| Formula | Case | Functional | Remark | Result |
|---|---|---|---|---|
| a free-standing (011) film of 8 cation layers cut from polar orthorhombic (Pca21) Hf0.5Zr0.5O2 | polar axis c, Hf and Zr in alternate planes, with 3 × (O replaced by NH) on each face per 37 Å² cell | HSE06 on r2SCAN+rVV10 geometries | this method missed its lab check; it may have no barrier to the lower form; sensitive to the arrangement of H; only metastable; the k-mesh can miss a band edge | E_vac − E_VBM(bulk) at the positive polar surface 5.59 eV; IP (bulk VBM, P⁻ surface) 6.42 eV |
| a free-standing (100) film of 2 cation layers cut from monoclinic (P21/c) HfO2 | bare | HSE06 on r2SCAN+rVV10 geometries | not checked against measurements; the k-mesh can miss a band edge | ionisation energy (mean of both faces) 8.38 eV; mean electron affinity of the two faces 3.17 eV; calculated energy band gap (counting any surface states) 5.21 eV |
| freestanding ZrO2 membrane with (100) faces and 8 cation layers, derived from the tetragonal P42/nmc polymorph | indices based on a 3.6 × 3.6 × 5.2 Å unit cell, +3% in-plane biaxial strain, no adsorbates | HSE06 on r2SCAN+rVV10 geometries | not checked against measurements; the film left that phase as it relaxed, and what it became depends on the search; the k-mesh can miss a band edge | ionisation energy (mean of both faces) 6.88 eV; mean electron affinity of the two faces 1.60 eV; calculated energy band gap (counting any surface states) 5.28 eV |